Calculated properties

At the PBEsol level, Sb4BNAs4 (I-4) shows a C33 of 118.1 GPa, a C44 of 23.22 GPa, a Poisson's ratio from the Hill-averaged bulk and shear moduli of 0.320, a polycrystalline P-wave velocity of 3.723 km/s, a polycrystalline shear wave velocity of 1.915 km/s and a Debye temperature from elastic wave velocities of 229.2 K.
At the LDA level, AlBN2 (R3m) shows a V/N of 8.0 A^3/atom.
At the PBEsol level, Sc2InSb (R-3m) shows a compression modulus of 62 GPa.
At the TASK level, RbSc2Cl7 (Cmmm) shows a calculated band gap of 3.45 eV.
At the PET-MAD-S 1.6 (machine-learned potential) level, ordered Sc0.25Ga0.25Al0.5N (P4mm) shows a compression modulus of 231 GPa.
At the r2SCAN level, ordered In0.25Ga0.75P0.5Sb0.5 (Pm) (-1.5% [100] uniaxial strain) shows a V/N of 25.4 A^3/atom.
According to PBEsol, NbNiPt (C2/c) ((001) in-plane biaxial strain of +3%) has a min. optical phonon freq. at Γ (imag. as negative) of 84.19 cm⁻¹.
According to r²SCAN+D3(BJ), FeOCl-type zirconium nitride bromide has a calculated band gap of 2.22 eV.
At the PBEsol level, BaPtCu (P-6m2) shows a ΔE_f of -0.39 eV per atom.
According to mBEEF, Cs2LiMoF6 (Fm-3m) has a total magnetic moment per atom of 0.30 μB per atom.
Measurements on NH4Cl (CsCl type, Pm-3m) find an electronic permittivity of 2.62. Measurements on NH4Cl (α) find a refractive index of 1.6422 (at 589 nm). According to r2SCAN, ammonium chloride phase III has a mean high-frequency relative permittivity of 2.720, a directionally averaged long-wavelength refractive index of 1.649 and a birefringence (n_e − n_o) of 0.000.
According to PBEsol, Mg4LaAl3 (P4/mmm) has a V/N of 23.6 A^3/atom.